Simulation summary

1. orthorhombic V2BaSb2 (Pmm2, no. 25): r²SCAN site magnetic moment (max.) 1.87 Bohr magnetons, μ0M 0.00 T, magnitude of the spin polarization at the Fermi level 3 %, energy by which FM order is favored over the best competing order -23 meV per magnetic atom
2. orthorhombic CuTb2O4 (Cmce, no. 64): r2SCAN+U mean atomic volume 12.6 Å³ per atom
3. triclinic Hf2PtS5 (P-1, no. 2): r2SCAN+rVV10 theoretical lowest direct bandgap 1.12 eV
4. trigonal WCu3Se5 (P-3, no. 147): r2SCAN+rVV10 density 7.16 g/cc, formation energy ΔEcp relative to the most competing phases 55 meV atom⁻¹, atomisation energy per atom 4.09 eV/atom, electronic density of states at the Fermi level N(EF) 0.21 per eV per atom
5. tetragonal MoNi2O5 (I4_1/amd, no. 141): r2SCAN+U formation energy from the elements -1.48 eV/atom
6. monoclinic Ti4Fe11O24 (Cc, no. 9): r2SCAN+U formation energy from the elements -2.12 eV/atom
7. monoclinic WIrAu2Se6 (C2/m, no. 12): r2SCAN+rVV10 net magnetic moment μ 0.00 μB/atom
8. (110) tetragonal ScAgBa2O4 surface (P4/mmm, no. 123): r²SCAN surface energy 0.84 J/m2
9. orthorhombic Ga2Co3Mn3 (Pmmm, no. 47): r²SCAN elastic shear modulus 58 GPa, Young's modulus 146 GPa
10. Y4FeAs4O (R-3m): r2SCAN+rVV10 net magnetic moment μ 0.00 μB/atom
11. orthorhombic FeCu2F6 (Cmcm, no. 63): r2SCAN+U formation energy from the elements -1.96 eV/atom
12. monoclinic MoSe (C2/m, no. 12), spin-unpolarized: r2SCAN+rVV10 formation energy from the elements -0.25 eV/atom; vs measured: Mo6Se6 (phase not stated): formation enthalpy -478.4 kJ/mol (298 K, fluorine combustion calorimetry)
13. Zr3CoZn (Pmc21): r²SCAN net magnetic moment μ 0.00 μB/atom
14. cubic Fe5GeO8 (F-43m, no. 216): r²SCAN formation energy from the elements -1.60 eV/atom
15. orthorhombic IrV2B (Cmcm, no. 63): GGA-PBEsol elastic shear modulus 128 GPa, Young's modulus 333 GPa
16. (100) cubic WSrBa2O6 surface (Fm-3m, no. 225): r²SCAN surface energy 0.92 J/m2
17. AlNO4 (Cm): r2SCAN+rVV10 density 2.55 g/cc, formation energy ΔEcp relative to the most competing phases 67 meV atom⁻¹, atomisation energy per atom 4.78 eV/atom, electronic density of states at the Fermi level N(EF) 0.25 per eV per atom
18. Y2PtAs2 (P63/mmc), (10-14) surface: r²SCAN work function φ 3.71 eV
19. (110) monoclinic Sn3Pb5TiRb2Cs10S4 surface (P2_1/m, no. 11): r2SCAN+rVV10 ionisation energy 2.35 eV
20. triclinic RuNiBa2Te6 (P-1, no. 2): r²SCAN formation energy from the elements -0.96 eV/atom
21. Al2Hf3N5 (P3m1): r²SCAN net magnetic moment μ 0.00 μB/atom
22. monoclinic IrGa2O6 (C2, no. 5): r²SCAN site magnetic moment (max.) 0.99 Bohr magnetons, μ0M 0.00 T, energy by which FM order is favored over the best competing order -100 meV per magnetic atom
23. monoclinic Rh2Nb2B3 (Pc, no. 7): r²SCAN mean atomic volume 11.3 Å³ per atom
24. hexagonal InZn2AgSe4 (P6_3mc, no. 186): r2SCAN+rVV10 net magnetic moment μ 0.00 μB/atom
25. monoclinic ordered Sn0.125Ge0.875P2 (Pm, no. 6): r²SCAN mean atomic volume 23.1 Å³ per atom
26. monoclinic PtSnO6C (P2/m, no. 10): r2SCAN+rVV10 mean atomic volume 11.7 Å³ per atom
27. tetragonal Pd5VSe (P4/mmm, no. 123): GGA-PBEsol compression modulus 160 GPa
28. monoclinic Bi2GeSe5 (Pm, no. 6): r2SCAN+rVV10 (remark: without spin-orbit coupling) theoretical band gap 0.19 eV
29. monoclinic ZrScYO5 (P2_1/c, no. 14): r²SCAN density 5.00 g/cc, atomisation energy per atom 7.31 eV/atom
30. monoclinic CdSrFr2At6 (P2_1/c, no. 14): r2SCAN+rVV10 mean atomic volume 47.2 Å³ per atom
31. orthorhombic BiInNb3 (Pmma, no. 51): r2SCAN+rVV10 density 9.41 g/cc, formation energy ΔEcp relative to the most competing phases 151 meV atom⁻¹, atomisation energy per atom 5.05 eV/atom, electronic density of states at the Fermi level N(EF) 0.74 per eV per atom
32. monoclinic Sc3MgGeN5 (Pm, no. 6): r²SCAN formation energy from the elements -1.43 eV/atom